Computed values

Formula & System & Functional & Remark & Nearest-neighbor Ga-F distance (charge state +1) [Å] & Δr(Ga) from the lattice site, q = +1 [Å] & Nearest-neighbor Ga-F distance (charge state 0) [Å] & Δr(Ga) from the lattice site, q = 0 [Å] & Nearest-neighbor Ga-F distance (charge state -2) [Å] & Δr(Ga) from the lattice site, q = -2 [Å] \\
\hline
α-AlF$_3$ & $\mathrm{Ga_{Al}}$ center & DD-RSH-CAM & this charge state isn't settled & 1.76 & 0.29 & 1.84 & 0.00 & 1.99 & 0.72 \\